Simulation summary

According to HSE06 (relaxed in HSE06), amorphous indium gallium zinc oxide (In:Ga:Zn = 3:1:2 in atomic ratio) with interstitial hydrogen (mean over samples, Fermi level at the conduction band minimum, against ½H2) (remark: a learned potential made the glass; not checked against measurements) has a formation energy at the most stable site in charge state +1 of -1.25 eV and an energy of formation at the most favourable site (charge -1, only the hydride included at -1) of 0.77 eV.
According to DFT (r2SCAN), missing oxygen atom in amorphous In-Ga-Zn oxide with In, Ga and Zn in the atomic ratio 2:3:1 (174-atom sample no. 1, Fermi level at the conduction band minimum, against ½O2) (remark: a learned potential made the glass; not checked against measurements) has a formation energy at the most stable site in charge state +2 of 1.82 eV and a formation energy at the most stable site in charge state 0 of 2.84 eV.
At the HSE06 (relaxed in HSE06) level, V_O in a-In-Zn-O (In:Zn = 1:5) (mean over samples, Fermi level at the conduction band minimum, against ½O2) (remark: a learned potential made the glass; not checked against measurements) shows a formation energy at the most stable site in charge state +2 of 1.85 eV and a formation energy at the most stable site in charge state 0 of 2.47 eV.
According to HSE06 (relaxed in HSE06), interstitial H in amorphous InGaZnO<sub>4</sub> (cooling rate of 270 × 10¹² K/s) (168-atom sample no. 7, Fermi level at the conduction band minimum, against ½H2) (remark: a learned potential made the glass; not checked against measurements; includes a lasting rearrangement of the glass) has a defect formation energy at the lowest-energy site (q = -1, OH beside two trapped electrons) of 0.33 eV.
At the HSE06 (relaxed in HSE06) level, an O vacancy in amorphous Ga-Zn oxide (Ga:Zn = 1:5) (150-atom sample no. 7, Fermi level at the conduction band minimum, against ½O2) (remark: a learned potential made the glass; not checked against measurements) shows a formation energy at the most stable site in charge state 0 of 2.68 eV.
According to HISS, H at an interstitial site in amorphous In-Zn oxide (In:Zn = 2:1 at. ratio) (168-atom sample no. 2, Fermi level at the conduction band minimum, against ½H2) (remark: a learned potential made the glass; not checked against measurements; includes a lasting rearrangement of the glass) has a defect formation energy at the lowest-energy site (q = -1, OH beside two trapped electrons) of -0.43 eV.
At the DD-PBE0 level, interstitial H in amorphous In-Ga-Zn oxide (In:Ga:Zn = 1:4:1) (174-atom sample no. 8, Fermi level at the conduction band minimum, against ½H2) (remark: a learned potential made the glass; not checked against measurements; includes a lasting rearrangement of the glass) shows a defect formation energy at the lowest-energy site (q = -1, OH beside two trapped electrons) of -0.64 eV.
At the HISS level, amorphous indium gallium zinc oxide (In:Ga:Zn = 2:2:1 in atomic ratio) with interstitial hydrogen (168-atom sample no. 1, Fermi level at the conduction band minimum, against ½H2) (remark: a learned potential made the glass; not checked against measurements) shows a formation energy at the most stable site in charge state +1 of -0.59 eV and an energy of formation at the most favourable site (charge -1, only the hydride included at -1) of 0.49 eV.
At the HISS level, a-In<sub>2</sub>O<sub>3</sub>:H_i (180-atom sample no. 1, Fermi level at the conduction band minimum, against ½H2) (remark: a learned potential made the glass; not checked against measurements) shows a formation energy at the most stable site in charge state +1 of -1.12 eV and an energy of formation at the most favourable site (charge -1, only the hydride included at -1) of 0.94 eV.
At the hybrid DFT (HSE06) level, missing oxygen atom in amorphous In-Ga-Zn oxide with In, Ga and Zn in the atomic ratio 4:1:1 (174-atom sample no. 6, Fermi level at the conduction band minimum, against ½O2) (remark: a learned potential made the glass; not checked against measurements) shows a formation energy at the most stable site in charge state +2 of 1.60 eV and a formation energy at the most stable site in charge state 0 of 2.18 eV.
At the DFT (r2SCAN) level, an O vacancy in amorphous Ga-Zn oxide (Ga:Zn = 1:2) (156-atom sample no. 1, Fermi level at the conduction band minimum, against ½O2) (remark: a learned potential made the glass; not checked against measurements) shows a formation energy at the most stable site in charge state +2 of 2.68 eV and a formation energy at the most stable site in charge state 0 of 2.84 eV.
At the HSE06 (relaxed in HSE06) level, amorphous indium gallium zinc oxide (In:Ga:Zn = 2:1:2 in atomic ratio) with interstitial hydrogen (161-atom sample no. 7, Fermi level at the conduction band minimum, against ½H2) (remark: a learned potential made the glass; not checked against measurements; includes a lasting rearrangement of the glass) shows a defect formation energy at the lowest-energy site (q = -1, OH beside two trapped electrons) of -0.28 eV.
At the HISS level, V_O in a-In-Ga-O (In:Ga = 1:5) (180-atom sample no. 7, Fermi level at the conduction band minimum, against ½O2) (remark: a learned potential made the glass; not checked against measurements) shows a formation energy at the most stable site in charge state +2 of 3.94 eV and a formation energy at the most stable site in charge state 0 of 3.35 eV.
According to HISS, missing oxygen atom in amorphous In-Ga-Zn oxide with In, Ga and Zn in the atomic ratio 1:1:4 (156-atom sample no. 4, Fermi level at the conduction band minimum, against ½O2) (remark: a learned potential made the glass; not checked against measurements; corrected for the glass's own relaxation) has a formation energy at the most stable site in charge state +2 of 3.15 eV and a formation energy at the most stable site in charge state 0 of 2.61 eV.
According to HSE06 (relaxed in HSE06), amorphous indium gallium zinc oxide (In:Ga:Zn = 3:1:1 in atomic ratio) with interstitial hydrogen (168-atom sample no. 1, Fermi level at the conduction band minimum, against ½H2) (remark: a learned potential made the glass; not checked against measurements; includes a lasting rearrangement of the glass) has a defect formation energy at the lowest-energy site (q = -1, OH beside two trapped electrons) of 0.01 eV.
At the DFT (r2SCAN) level, missing oxygen atom in amorphous In-Ga-Zn oxide with In, Ga and Zn in the atomic ratio 1:3:2 (168-atom sample no. 5, Fermi level at the conduction band minimum, against ½O2) (remark: a learned potential made the glass; not checked against measurements) shows a formation energy at the most stable site in charge state +2 of 2.58 eV and a formation energy at the most stable site in charge state 0 of 2.70 eV.